Simulation summary

| crystal | system | method | remark | ¹¹⁵In Fermi contact hyperfine coupling [MHz] | smallest-magnitude principal value of the ¹¹⁵In hyperfine tensor [MHz] | principal ¹¹⁵In hyperfine coupling constant of intermediate magnitude [MHz] | largest-magnitude principal value of the ¹¹⁵In hyperfine tensor [MHz] |
|---|---|---|---|---|---|---|---|
| a-InGaZnO4 model prepared by cooling at 3 K/ps | In atom (neighbours O at 2.15, 2.20, 2.27, 2.28, 2.32 and 2.42 Å; nearest metal Zn at 3.16 Å; 2.58 Å from the defect) at an O vacancy (charge +1; the missing O was bonded to 3 In and 1 Zn; nearest metals In at 2.1 Å, Zn at 2.2 Å, In at 2.6 Å, In at 3.1 Å and In at 3.3 Å) | LAK on r2SCAN geometries | not checked against measurements; a learned potential made the glass; it may ionize in a larger cell; the isotropic part lacks core polarization; this form is never the stable one in HSE06 | 464 | 457 | 459 | 478 |